Simulation summary

Within r2SCAN, interstitial O near the interface of SiO2 on the polar faces of 4H-SiC (2.0 Å into the amorphous SiO2 from interface 2, the C face, (000-1), of 4H-SiC against SiO2, bonded to 1 O + 1 Si at charge 0, bonded to 2 Si at charge -2) (remark: one site in one model; its rebonding leaves an atom further out short of a bond; not converged with the cell's size; its depth differs with its charge; the same calculation in HSE06 missed its lab check) is found to have a defect effective U parameter centered on charge state -1 of 1.31 eV. Within PBEsol on HSE06 geometries, a manganese–hydrogen defect pair (Mn_Ga–H_i) in GaN (q = +1, S = 2, approx. Cs point group) is found to have a sum of Ga atomic spin populations of 0.13 electrons, a sum of H atomic spin populations of 0.10 electrons, a sum of Mn atomic spin populations of 3.39 electrons and a sum of N atomic spin populations of 0.38 electrons. Within rev-vdW-DF2, an ordered monolayer of the phosphonic acid C18H39O3P (R-PO(OH)2 → RPO3H* + H*, R = octadecyl, H* on a surface anion) on clean alpha-Al2O3 (1-102) (surface density 2.74 molecules per nm², 2 in each cell) (remark: this kind of calculation missed its lab check; such tilts were far too large; protons moved, so the layer isn't quite the equation's product) is found to have an average tilt of the tails away from the perpendicular to the surface of 60 degrees. A C atom (in a molecule with no bond to the surface; bonded to 3 H and C; one of 2 alike) of intact adsorbed Ru(EtCp)2 on (0001) surface of β-Si3N4 with NH2 and NH coverages of 6.0 and 6.0 nm⁻² (adsorbed at an areal density of 0.67/nm²) was studied in r2SCAN ΔSCF on r2SCAN+rVV10 geometries (remark: not checked against measurements), where its core-level C 1s binding-energy shift (relative to C bonded to 3 H and C in gaseous Ru(EtCp)2) equals -1.17 eV, its initial-state part of the C 1s shift (relative to C bonded to 3 H and C in gaseous Ru(EtCp)2) equals -0.29 eV and its final-state (screening) part of the C 1s shift (relative to C bonded to 3 H and C in gaseous Ru(EtCp)2) equals -0.88 eV.